When CuPt-ordered Ga2PAs (R3m) is calculated with CHGNet 0.3.0 (machine-learned potential), the volume is 22.0 Å³/atom.
When SnPbTe2 (R-3m, No. 166) is calculated with DFT-PBEsol, the volume is 33.6 Å³/atom.
When D023 HfAl3 (I4/mmm) (+2% biaxial strain in the (110) plane) is calculated with DFT-PBEsol, the volume is 17.3 Å³/atom.
When MoSTe (P3m1, No. 156) is calculated with PBE+D3(BJ), the volume is 20.5 Å³/atom.
When BiPb2ScO6 (Fm-3m, No. 225) is calculated with DFT (LDA), the volume is 13.7 Å³/atom.
When Li13Ge5 (P-3m1, No. 164) is calculated with PET-OMAD-S (machine-learned potential), the volume is 14.6 Å³/atom.
We ran DFT (r2SCAN) on AlIn2Sb3 (I-4m2, No. 119) and found that its volume is 33.2 Å³/atom.
When Cd2Mg2S3Se (Cmmm, No. 65) (-1% (010) biaxial strain) is calculated with DFT-PBE, the volume is 19.9 Å³/atom.